DFT results

formula, space group, system, theory, electron affinity [eV], expt.
alpha-LiAlSi2O6 (001), -, d_slab = 7.4 Å, HSE, 2.4, -
silver indium telluride (11-20), "P3m1, No. 156", d_slab = 9.1 Å, GGA-PBEsol, 4.3, -
hafnium oxide (100), "Pmn21, No. 31", d_slab = 6.8 Å, MS1, 1.8, HfO2 (phase not stated): electron affinity 2.5 eV
Ga1 H1 P1 Rb1 (11-20), "P3m1, No. 156", d_slab = 3.9 Å, r²SCAN, 1.2, -
Ba1 Se2 Zn1 (101), "P42/m, No. 84", d_slab = 4.3 Å, DFT-LDA, 2.5, -